Calculations on BaCd2CTe (P3m1, no. 156) with PBEsol (remark: doubtful: it includes the strain energy of another functional's geometry) yield a formation energy of 0.07 eV per atom.

Calculations on Zr3CN2 (Immm, no. 71) with LDA (remark: doubtful: it includes the strain energy of another functional's geometry) yield a formation energy of -1.98 eV per atom.

With PBEsol, we obtain for LaScBr4Cl2 (Pm, no. 6) a formation energy of -2.05 eV per atom.

With PBE, we obtain for beta-TaNO (P21/c) a formation energy of -1.93 eV per atom.

Calculations on 1T-TiSe2 (P-3m1) with PBE (remark: doubtful: it includes the strain energy of another functional's geometry) yield a formation energy of -1.10 eV per atom.

Calculations on TiW2 (Fmmm, no. 69) with PBE yield a formation energy of -0.02 eV per atom.

With WC, we obtain for In4GaBP3As3 (Cm, no. 8) (remark: doubtful: it includes the strain energy of another functional's geometry) a formation energy of -0.12 eV per atom.

With PBE, we obtain for FeCo2Pt (Pmmm, no. 47) (remark: doubtful: it includes the strain energy of another functional's geometry) a formation energy of -0.03 eV per atom.

Calculations on HfZrSe2Te2 (P2/m) with LDA+SOC (remark: doubtful: it includes the strain energy of another functional's geometry) yield a formation energy of -1.06 eV per atom.

Calculations on silver gallium telluride (AgGaTe2) (I-42d, no. 122) with WC (remark: doubtful: it includes the strain energy of another functional's geometry) yield a formation energy of -0.22 eV per atom. Experiment gives it a formation enthalpy of -140.2 kJ/mol.

Calculations on GaInO3 (Cm, no. 8) with AM05 (remark: doubtful: this method may have relaxed the cell to another structure than the given one) yield a formation energy of -1.62 eV per atom.

Calculations on SnGeSiN4 (P21/m) with r²SCAN (remark: doubtful) yield a formation energy of -0.35 eV per atom.

Calculations on TiIrO4 (Cmmm, no. 65) with SevenNet-l3i5 (machine-learned potential) yield a formation energy of -1.86 eV per atom.

Calculations on MoSiC2 (P63mc) with PBE yield a formation energy of 0.25 eV per atom.

Calculations on WRuIr2O8 (P2/m, no. 10) with PBE yield a formation energy of -1.15 eV per atom.

Calculations on CoCuAl3 (P3m1, no. 156) with PBEsol yield a formation energy of -0.40 eV per atom.

Calculations on Ge2SiN4 (R3m) with r²SCAN (remark: doubtful: it includes the strain energy of another functional's geometry) yield a formation energy of -0.37 eV per atom.

With PBEsol, we obtain for HfNiSi2 (Pmn21, no. 31) a formation energy of -0.66 eV per atom.

Calculations on CrMoB4 (Immm, no. 71) with MACE-MPA-0 (machine-learned potential) yield a formation energy of -0.31 eV per atom.

Calculations on a 2D sheet of titanium(III) oxychloride (TiOCl) (Pmmn, no. 59) (1-layer slab) with r²SCAN+rVV10 (remark: doubtful: it includes the strain energy of another functional's geometry) yield a formation energy of -2.62 eV per atom.

Calculations on SrGa2Al2 (C2/m, no. 12) with PET-OMat-S (machine-learned potential) yield a formation energy of -0.33 eV per atom.

Calculations on Mn3Ni3AsP2 (P-6, no. 174) with MACE-MPA-0 (machine-learned potential) yield a formation energy of -0.48 eV per atom.

With MACE-MPA-0 (machine-learned potential), we obtain for zinc aluminate spinel a formation energy of -2.78 eV per atom. As measured, ZnAl2O4 (Fd-3m) has a formation enthalpy of -2067 kJ/mol (cubic).

With PBE, we obtain for Ta2WRu (P4/mmm, no. 123) (remark: doubtful: it includes the strain energy of another functional's geometry) a formation energy of -0.27 eV per atom.

With PBE+D3, we obtain for Ge7C (Cm) (remark: doubtful: it includes the strain energy of another functional's geometry) a formation energy of 0.29 eV per atom.

With PBE, we obtain for ordered NiGe0.25Si0.75 (Pm, no. 6) a formation energy of -0.45 eV per atom.

Calculations on Cd6S5Se (Cm, no. 8) with PBEsol yield a formation energy of -0.61 eV per atom.

Calculations on ordered Si0.75Ge0.25O2 (C2, no. 5) with PBE+D3 (remark: doubtful: it includes the strain energy of another functional's geometry) yield a formation energy of -2.55 eV per atom.

Calculations on a sheet of Ge2C3 (R3m) (1 layer) with rev-vdW-DF2 yield a formation energy of 0.81 eV per atom.

Calculations on Ni3In2Bi2 (C2/m, no. 12) with PBE (remark: doubtful: it includes the strain energy of another functional's geometry) yield a formation energy of 0.04 eV per atom.

With PBEsol, we obtain for K2AgSb (Cmcm, no. 63) (remark: doubtful: it includes the strain energy of another functional's geometry) a formation energy of -0.37 eV per atom.

With WC, we obtain for TiNiSi2 (P4/mmm, no. 123) a formation energy of -0.56 eV per atom.